TaW (Cmmm), (100) surface, 9.6 Å film | r²SCAN | average DOS within approximately ±0.2 eV of the Fermi level 1.143 states/eV per atom